crystal & symmetry & system & method & result \\
\hline
Cu2U3O8(CO3)2(OH)2·4H2O & P-1 & - & r2SCAN+rVV10 & elastic stiffness constant C$_{24}$ 14.7 GPa; elastic stiffness constant C$_{25}$ 7.2 GPa; elastic stiffness constant C$_{26}$ 9.0 GPa; elastic stiffness constant C$_{34}$ 9.7 GPa; elastic stiffness constant C$_{35}$ 10.0 GPa; elastic stiffness constant C$_{36}$ 8.2 GPa \\
Ca$_{2}$Ni$_{2}$Sn & C2/c & - & r²SCAN & CIELAB lightness L* 79; a* -1; yellowness (b*) 8; chroma in the CIE L*a*b* colour space 8 \\
EuMgPb & Pnma & 151Eu Mössbauer spectrum & r²SCAN & δ(Eu) relative to EuF$_{3}$ -10.3 mm/s; nuclear quadrupole coupling constant of europium 5.72 mm/s; main component V$_{zz}$ of the EFG tensor at Eu 4.55 ×10²¹ V/m²; EFG asymmetry parameter η at the Eu site 0.38 \\
ScZnGa$_{2}$ & Cmcm & - & r²SCAN & Fermi-level density of states 0.41 per eV per atom \\
CsNp$_{2}$F$_{8}$ & C2/m & - & r2SCAN+U & magnetization M 0.6 μ_B/atom \\
Pb2NiTeO6 & Fm-3m & - & r2SCAN+U & E above hull 53 meV atom⁻¹; crystal density 9.13 g/cm³; ΔE$_{f}$ with SOC -1.205 eV/atom \\
Fe$_{2}$Ni$_{9}$Ir & P4/mmm & - & r²SCAN & average atomic basin volume of iron from Bader analysis 10.2 Å^3; average atomic basin volume of nickel from Bader analysis 10.8 Å^3; average atomic basin volume of iridium from Bader analysis 16.0 Å^3 \\
BaMg$_{2}$CoGa & P4/mmm & - & r²SCAN & modulus of rigidity 31.5 GPa; Young's modulus E 76.5 GPa; Poisson's ratio 0.22; crystal density 4.40 g/cm³; bulk modulus of elasticity 44.5 GPa; universal elastic anisotropy (A$_{U}$) 1.9 \\
orthorhombic ULi2F5 & #59 & - & r2SCAN+U & magnitude of the spin contribution to the uranium magnetic moment in the presence of SOC 2.42 μ_B \\
Co3RuSb8 & P2/m & - & r²SCAN & optical absorption per unit volume of a small spherical particle in water between 400 and 700 nm 5.8 μm²/μm³; optical absorption per unit volume of a small spherical particle in water between 700 and 1350 nm 2.1 μm²/μm³ \\
TlPaOS$_{2}$ & P4/mmm & - & r²SCAN & m$_{e}$* (DOS) 3.1 m0; effective density of states at the conduction band edge at 300 K 1.4e+20 cm^-3; ΔE to next CB 0.00 eV; hole effective mass 0.68 m0; hole density-of-states effective mass 2.2 m0; N$_{v}$ at 300 K 8.2e+19 cm^-3 \\
Sc6PdSi2 & P-62m & - & r²SCAN & ε″ (interband, 0.5 eV) 47; ε″ (interband, 0.75 eV) 39; ε″ (interband, 1 eV) 36; ε″ (interband, 1.25 eV) 25; ε″ (interband, 1.5 eV) 21; ε″ (interband, 2 eV) 12 \\
BaPbAl$_{4}$O$_{8}$ & Imm2 & - & r2SCAN shifted to the HSE06 gap + spin-orbit coupling & refractive index along the a axis at 589 nm 1.84; index of refraction along b at a wavelength of 589 nm 1.84; n (E ∥ c, λ = 589 nm) 1.85 \\
RaPb$_{2}$S$_{3}$ & Immm & - & r2SCAN+rVV10 & calculated E$_{g}$ (direct) 1.91 eV; calculated band gap including spin-orbit coupling 1.15 eV \\
LaIr$_{2}$SnGe & P4/nmm & - & r²SCAN & occupation n_5d per La atom 2.1; E$_{F}$-referenced center of mass of the occupied La 5d partial DOS -2.62 eV; occupation n_4f per La atom 0.2; E$_{F}$-referenced center of mass of the occupied La 4f partial DOS -1.74 eV; occupation n_5d per Ir atom 8.1; E$_{F}$-referenced center of mass of the occupied Ir 5d partial DOS -2.64 eV \\
Na4Ni7(PO4)6 & Cm & - & r2SCAN+U & modulus of rigidity 43.9 GPa; Young's modulus E 113 GPa; Poisson's ratio 0.29; crystal density 3.85 g/cm³; bulk modulus of elasticity 85.2 GPa; universal elastic anisotropy (A$_{U}$) 1.0 \\